DFT results

intermetallic NbRuNiAl(110) surface (F-43m), t_film = 8.6 Å by SG4 → workfunction 4.4 eV
Ti2MoC3 (Pnma), (001) surface, 9.1 Å film by HSEsol → workfunction 4.3 eV